DFT results

## P1 Po1 Th2 (R-3m, No. 166)
phonons alone in r²SCAN, at 300 K results
mean free path of electrons at 300 K in r2SCAN: 5.4 nm

## Al3 Ga2 Ir1 Th3 (P-62m, No. 189)
phonons alone in r²SCAN, at 300 K results
mean free path of electrons at 300 K in r2SCAN: 7.4 nm

## Zr2CS MAX phase (P63/mmc)
phonons alone in r²SCAN, at 300 K results
mean free path of electrons at 300 K in r2SCAN: 19.7 nm

## H7 N2 Sc6 (P-31m, No. 162)
phonons alone in r²SCAN, at 300 K results
mean free path of electrons at 300 K in r2SCAN: 7.1 nm

## MgCu2CdSb2 (P-4m2)
phonons alone in r²SCAN, at 300 K results
mean free path of electrons at 300 K in r2SCAN: 15.6 nm

## fluorite-type copper dialuminide
phonons alone in r²SCAN, at 300 K results
mean free path of electrons at 300 K in r2SCAN: 24.0 nm